crystal & symmetry & method & average electron effective mass [m_0] \\
\hline
monoclinic Rb$_{2}$PbCd$_{2}$Te$_{4}$ & C2/m & r2SCAN+rVV10 & 0.43 \\
monoclinic C$_{6}$H$_{4}$CdN$_{4}$S$_{2}$ & P2$_{1}$/m & r2SCAN+rVV10 & 5.10 \\
triclinic KBaFe$_{2}$Br$_{8}$ & P1 & r2SCAN+U+rVV10 & 17.00 \\
orthorhombic Pb(OH)I & Pnma & r2SCAN & 0.66 \\
triclinic Sr$_{3}$B$_{6}$O$_{11}$(OH)$_{2}$ & P$\bar{1}$ & r2SCAN & 0.63 \\
orthorhombic Rb$_{2}$BeSiO$_{4}$ & Fddd & r2SCAN & 0.45 \\
CaHClF2 & P21/m & r2SCAN & 1.00 \\
trigonal RaSnTeO$_{6}$ & P312 & r2SCAN & 0.43 \\